Within RPBE//rev-vdW-DF2, Mo(N(CH₃)₂)4 on Mo(321) with 16.2 B atoms per nm² preadsorbed (surface cell area 1.67 nm²) (remark: the same calculation in rev-vdW-DF2 missed its lab check on clean surfaces; includes a transfer of charge that depends on the cell, and is probably overstated; an adsorbed state may be short-lived; the clean surface was searched harder than the layer; it binds differently on the clean surface) is found to have an adsorption energy relative to that on the clean surface (positive = destabilized) of 1.04 eV.